DFT results

r2SCAN run on NaCl-type HfC, Br_C center, 1 in 16 finished: DOS near EF (about ±0.4 eV) = 0.190 states/eV per atom